Simulation summary

PBEsol predicts that the band of the antisymmetric Si-H stretch of SiH2 bonded to Cl and Sn (one mode per cell) at the reacting site after the step SiH2Cl2(g) → SiH2Cl* + Cl* (at the two atoms of one dimer (bare Si and bare Sn)) on Si(001)-(2×1) slab with the remaining surface sites passivated by hydrogen (A_cell = 2.4 nm²) (remark: not checked against measurements; the product may have lower forms) has an IR intensity per cell with the field normal to the surface of 3.2 km/mol.